Calculations on trichloro(cyclopentadienyl)hafnium adsorbed on a full inhibitor layer of acetylacetone (enol) (bound by Hacac + NH2* → C5H7O2* + NH3; 3.4 per nm²), less one molecule per cell, on amorphous Si3N4 with 4.3 NH2 and 4.3 NH per nm² (1.16 nm² cell) with HSE06-D3(BJ)//r2SCAN+rVV10 (remark: not checked against measurements; one patch of a glass that a learned potential made; the slab has a lower form) yield a ΔE_ads for the molecularly adsorbed state (negative = stable) of -0.98 eV.
Calculations on W(CO)6 adsorbed on amorphous Al2O3 with 7.2 OH per nm² (1.11 nm² cell) with optB88-vdW//r2SCAN+rVV10 (remark: not checked against measurements; includes a surface proton's move; one patch of a glass that a learned potential made; the slab has a lower form) yield a ΔE_ads for the molecularly adsorbed state (negative = stable) of -0.86 eV.
With r2SCAN+rVV10, we obtain for AlCl3 adsorbed on a full inhibitor layer of butanethiol (bound by BuSH → C4H9* + S* + ½ H2; 2.7 per nm²) on clean (110) facet of W (1.48 nm² cell) (remark: not checked against measurements; the inhibitors move aside, over an unknown barrier) a ΔE_ads for the molecularly adsorbed state (negative = stable) of -1.85 eV.
With optB88-vdW//r2SCAN+rVV10, we obtain for (cyclopentadienyl)tris(dimethylamido)hafnium adsorbed on a full inhibitor layer of bis(dimethylamino)dimethylsilane (bound by SiMe2(NMe2)2 + H* → SiC4H12N* + C2H7N; 1.7 per nm²), less one molecule per cell, on amorphous HfO2 surface bearing 6.7 OH groups per nm² (1.19 nm² cell) (remark: not checked against measurements; one patch of a glass that a learned potential made) a ΔE_ads for the molecularly adsorbed state (negative = stable) of -1.72 eV.